Calculated properties

tetragonal Mg2TeSe in I-42d | HSE06+D3 | calculated bandgap energy: 3.46 eV
ZnMoO4 in P2/c, (010) surface | r2SCAN+rVV10 | γ_surf: 0.62 J/m²
monoclinic Re2ScO6 in P21/c | r2SCAN meta-GGA | net magnetization: 0.00 μ_B/atom
In36OsTe18Se17 in P3m1 | HSE06 hybrid DFT | calculated bandgap energy: 0.00 eV
HfZrSb in I4/mmm, (001) surface | the study of adsorption in HSE06 (starting from r2SCAN's structures) | adsorption energy E_ads of H at the HSE06 level: -0.187 eV
orthorhombic CoTaGe in Pnma | r2SCAN meta-GGA | formation energy from the elements: -0.36 eV per atom
RbSmS2 in R-3m | HSE06 hybrid DFT (remark: 4f levels left out) | calculated minimum direct band gap: 3.72 eV | bandgap calculated with spin–orbit coupling (SOC): 3.08 eV
LiIn(IO3)4 in P-1 | r2SCAN+rVV10 | average volume per atom: 14.8 A^3/atom
HfZrTi2P2 in I4mm | r2SCAN meta-GGA | net magnetization: 0.00 μ_B/atom
orthorhombic CuLa2O4, (0 1 0) surface plane | r2SCAN meta-GGA | r2SCAN molecular adsorption energy of H2: -0.17 eV
monoclinic InSr2F7 in P21/c, (1 0 2) surface plane | r2SCAN meta-GGA | ionization potential: 8.56 eV
rhombohedral Ta2Cr2O11 in R-3m | r2SCAN+rVV10 | shear modulus μ: 39 GPa | Young's modulus of elasticity: 93 GPa
orthorhombic ScSbTe3 in Pnma | r2SCAN+rVV10 | volumetric mass density: 5.62 g/cm³ | formation energy ΔEcp relative to the most competing phases: 21 meV/atom | cohesive energy of the solid: 3.67 eV per atom
trigonal Cd2CaO3 in P-3m1 | r2SCAN meta-GGA | average volume per atom: 13.2 A^3/atom
tetragonal HgCuTe2 in I-42d, (1 0 3) surface plane | r2SCAN meta-GGA | work function φ: 5.14 eV
SrAg2GeSe4 in I222 | HSE06 hybrid DFT | formation energy from the elements: -0.79 eV per atom
La6TaO12 in R-3 | r2SCAN meta-GGA | volumetric mass density: 6.56 g/cm³ | formation energy ΔEcp relative to the most competing phases: 50 meV/atom | cohesive energy of the solid: 6.98 eV per atom | electronic density of states at the Fermi level N(EF): 0.52 per eV per atom
cubic ScLa3 in Pm-3m | r2SCAN+rVV10 | average volume per atom: 33.0 A^3/atom
orthorhombic SnAu2Na3 in Fmm2 | r2SCAN, harmonic | lowest Γ-point optical phonon frequency (r2SCAN, negative if imaginary): 58 cm^-1 | max. phonon frequency at q = 0 (r2SCAN, without NAC): 195 cm^-1 | r2SCAN frequency of the softest cell-doubling mode (imaginary shown as negative): 4 cm^-1 | largest imaginary phonon frequency (r2SCAN, given as negative, 0 if none): 0 cm^-1 | phonon cutoff frequency from r2SCAN: 202 cm^-1 | mode-averaged phonon frequency ω_avg from the r2SCAN meta-GGA: 112 cm^-1
orthorhombic Nb3Sc2Si3 in Amm2, (1 0 0) surface plane | r2SCAN+rVV10 | γ_surf: 2.22 J/m²
orthorhombic BeSc3Si3 in Imm2 | r2SCAN meta-GGA | volumetric mass density: 3.20 g/cm³ | cohesive energy of the solid: 4.98 eV per atom | electronic density of states at the Fermi level N(EF): 0.547 per eV per atom
rhombohedral Pb2Cd3Hg in R-3m | r2SCAN meta-GGA | net magnetization: 0.00 μ_B/atom
tetragonal TaGaSr2O6 in I4/m | an estimate of Ce³⁺'s light (r2SCAN+U ΔSCF and a learned potential's force constants, scaled to measurement) | est. Ce(III) 5d-to-4f transition energy in emission: 3.66 eV
tetragonal Al2Sr3O6 in I4/mmm | r2SCAN meta-GGA | depth of the hole polaron level: 0.96 eV | hole self-trapping energy: 0.256 eV
monoclinic CaSiO3 in P21/c | HSE06 hybrid DFT | calculated bandgap energy: 6.74 eV
tetragonal Ti4Sr3BaO12 in I4mm, Pt_{Ti} defect | the study of a defect (r2SCAN, along one configuration coordinate) | full width at half-maximum (FWHM) of the defect-related PL band at 300 K: 0.54 eV | Huang–Rhys parameter S of the defect center: 7.7
rhombohedral SnCrSe3 in R-3, scheme: MBD-FI, parts: layers | HSE06 without dispersion (on r2SCAN+rVV10's structures) | HSE06 exfoliation energy without dispersion correction: 0.1 meV Å⁻²
monoclinic Ga4SiO8 in C2/m, As_{i} defect | the study of a defect (r2SCAN, against HSE06's band edges) | E_f(defect) at EF = (EV + EC)/2 for the most favorable chemical potentials: 2.50 eV | interstitial formation energy at mid-gap (elemental reference): 2.50 eV
orthorhombic Zn2MgTe3 in Imm2 | HSE06 hybrid DFT | calculated bandgap energy: 2.49 eV
triclinic Pd13Si2 in P-1, (0 2 3) surface plane | r2SCAN meta-GGA | work function φ: 5.01 eV
tetragonal Al2ZrMg in P4/mmm | r2SCAN meta-GGA | elongation of the equilibrium morphology: 1.16 | ECS flatness: 1 | fraction of the Wulff shape covered by the predominant {hkl} family: 37.9 % | average surface energy of the equilibrium crystal shape: 1.57 J/m² | energy of formation for a particle 5 nanometres in size: -0.177 eV per atom | Wulff shape sphericity Ψ: 0.95
Sr2Au3Zn5 in Ibam, (101) surface | RPBE (remark: relaxed again to a volume 8% larger than its try's) | *COOH adsorption energy ΔE from RPBE: -0.65 eV | *HCOO adsorption energy ΔE from RPBE: -1.81 eV | COOH adsorption energy minus HCOO adsorption energy using the RPBE functional: 1.153 eV